gaseous Ge(allyl)Cl3⁺, doublet, cation of: (allyl)trichlorogermane by ωB97X-D3(BJ) -> largest Cl-Ge-allyl angle 129 degrees